r²SCAN+rVV10 with HSE06 band edges run on I4/mmm SnF4(001) on R3m InSe(0001) finished: valence offset (film less substrate) = -5.43 eV, conduction offset (film less substrate) = -1.01 eV
r²SCAN with HSE06 band edges run on Yb3Si5 on Cd2SeTe(001) (remark: this method failed a lab check: a barrier's change between two contacts on one III–V crystal; this method failed a lab check: a barrier's change between two nitrides or other such compounds on Si or Ge) finished: electron barrier = -0.53 eV, hole barrier = 1.63 eV
r²SCAN+rVV10 with HSE06 band edges run on MgCu₂(100) on a ZnAs₂(100) substrate (remark: this method failed a lab check: a barrier's change between two metals on one substrate) finished: electron barrier = 0.44 eV, hole barrier = 0.44 eV
r²SCAN+rVV10 run on HfO₂(010) (Pbca)/zinc-blende BN(100) junction finished: work of separation = 5.46 J/m², shortest distance across = 1.52 Å, interface dipole = -3.29 eV
r²SCAN+rVV10 with HSE06 band edges run on MgAl₂C₂(0001) covered by ZnCl₂(110) finished: valence offset (film less substrate) = -3.40 eV, conduction offset (film less substrate) = -0.35 eV
r²SCAN+rVV10 run on Nb₂Se₃(101̄)/RuSi(100) junction finished: shortest distance across = 2.35 Å, interface dipole = 0.13 eV
r²SCAN+rVV10 run on rock salt-type KCl(001) with an Al(111) overlayer (remark: this method failed a lab check: a work of adhesion's change between two substrates) finished: work of separation = 0.24 J/m², work of adhesion (at most twice the metal's surface energy) = 0.24 J/m², contact angle = 140 degrees
r²SCAN+rVV10 run on ThH2-type Pt₂Si(112) with a CuPd(110) overlayer finished: work of separation = 3.45 J/m², work of adhesion (at most twice the metal's surface energy) = 3.45 J/m², contact angle = 40 degrees, spacing = 2.12 Å
r²SCAN+rVV10 run on Fm-3m Ba2MgWO6(100) on I4/mmm Ba3In2O6(001) finished: work of separation = 2.67 J/m², shortest distance across = 1.93 Å, interface dipole = 1.37 eV
r²SCAN with hybrid band edges run on amorphous Mg₀.₃Ba₀.₇O/4H-SiC interface (remark: a learned potential made the glass) finished: hole barrier = 0.894 eV
r²SCAN+rVV10 run on Fm-3m YSb(100) on P63/mmc SrCuAs(10-10) (remark: this method failed a lab check: work of separation) finished: work of separation = 1.25 J/m²
r²SCAN+rVV10 with HSE06 band edges run on In(110) on a MgGeAs₂(110) substrate (remark: this method failed a lab check: a barrier's change between two metals on one substrate) finished: electron barrier = 0.74 eV, hole barrier = 0.77 eV